Simulation summary

## Zr8Ti (space group P6/mmm, no. 191)
BLYP results
remark: doubtful: it includes the strain energy of another functional's geometry
E_f: 0.04 eV/atom

## CuBC4N4 (space group P-43m, no. 215), Ni replacing C, 1 out of 16
HSE06 results
calculated largest eigenvalue gap in the neighborhood of the Fermi level: 2.603 eV
calculated energy gap between occupied and unoccupied states: 2.603 eV
total spin magnetic moment of the cell: 2 Bohr magnetons
maximum atom-resolved spin moment: 0.824 Bohr magnetons

## HfSnTe4 (space group P3m1), Bi substituting for Te (site 3 of 4), 1 in 16
LDA results
DOS near EF (about ±0.4 eV): 0.458 states/eV per atom

## WZn2MgO6 (space group R3, no. 146), neutral W vacancy, supercell size: 40 atoms
PBEsol results
calculated largest eigenvalue gap in the neighborhood of the Fermi level: 2.392 eV
calculated energy gap between occupied and unoccupied states: 0.000 eV